Computed values

Formula & Case & Method & Remark & Result \\
\hline
(100)-cut slab of B1-ZnO (Fm-3m) with 4 cationic layers and vacuum on both sides & nothing adsorbed on either face & one-shot HSE06 on r2SCAN+rVV10 orbitals and geometries & not checked against measurements & surface energy (mean of both faces) 0.66 J/m2; energy relative to the bulk wurtzite (P63mc) phase 443.6 meV per cation; energy of the crystal that it was cut from relative to the bulk wurtzite (P63mc) phase 256.7 meV per cation \\
amorphous-phase InGaZnO$_{4}$ & In atom (neighbours O at 2.05, 2.07, 2.13, 2.15 and 2.20 Å; nearest metal Zn at 3.03 Å; 4.75 Å from the defect) at an O vacancy (charge +1; the missing O was bonded to 2 In and 2 Zn; nearest metals In at 2.1 Å, Zn at 2.4 Å, In at 2.4 Å, Zn at 2.8 Å and Zn at 3.8 Å) & r²SCAN & a learned potential made the glass; it may ionize in a larger cell; this form is never the stable one in HSE06 & net s spin on the atom (in its PAW sphere) 0.006 electrons; net p spin on the atom (in its PAW sphere) 0.001 electrons; net d spin on the atom (in its PAW sphere) 0.000 electrons \\
amorphous SiO$_{2}$ with 4.1 OH/nm² & reaction Ru(tmm)(CO)3 → Ru(tmm)(CO)2* + CO (Ru(tmm)(CO)3 = tricarbonyl(trimethylenemethane)ruthenium) at a full inhibitor layer of CF3COOH (bound by CF3COOH + OH* → C2O2F3* + H2O; 3.4 per nm²), 1.45 nm² periodic slab model & ωB97M-V//r2SCAN+rVV10 & not checked against measurements; one patch of a glass that a learned potential made; the separated products may be too high; the slab has a lower form & reaction energy (from the separated reactants to the separated products) 1.31 eV \\
the gas-phase dissociative ionization e⁻ + SnFI3 → SnI3⁺ + F + 2 e⁻ & - & CCSD(T)//ωB97X-D3(BJ) & not checked against measurements & thermochemical threshold energy at 0 K 12.18 eV \\
a-Ga-Zn-O (cation ratio Ga:Zn = 1:2) & O atom (bonded to 2 Ga and 1 Zn; 3.25 Å from the defect) at an O vacancy holding one H (charge -1; as H on metal; the missing O was bonded to 4 Zn; nearest metals Zn at 1.6 Å, Zn at 1.8 Å, Zn at 1.9 Å, Zn at 2.1 Å and Zn at 2.9 Å) & LAK on r2SCAN geometries & such values missed their lab check; a learned potential made the glass; it may ionize in a larger cell; metals trap two of the electrons, and in HSE06 such forms are almost never as stable as charge +1 & quadrupole coupling C_Q of ¹⁷O 4.86 MHz \\
process e⁻ + Ru(NH$_{3}$) → Ru⁻ + NH$_{3}$ (DEA, gas phase) & - & r2SCAN-D4//ωB97X-D3(BJ) & not checked against measurements; a ground state's spin is unsure; an atom's spin-orbit lowering may be too small & thermochemical threshold energy at 0 K -0.39 eV \\
Cu + CH$_{3}$Cl product channel of the gas-phase CuCl + CH$_{3}$ reaction & - & PW6B95-D3(BJ)//ωB97X-D3(BJ) & the same calculation in ωB97M-V missed its lab check on activation energies & activation enthalpy at 298 K (from separated reactants, doublet path) 24.6 kJ/mol \\
amorphous indium gallium zinc oxide with an atomic ratio of In:Ga:Zn = 4:2:3 & O atom (bonded to 2 In and 1 Ga at 1.90 to 2.11 Å), pristine, quenched model 2 & r²SCAN & such values missed their lab check; a learned potential made the glass & quadrupole coupling C_Q of ¹⁷O 6.14 MHz; field-gradient asymmetry η 0.17 \\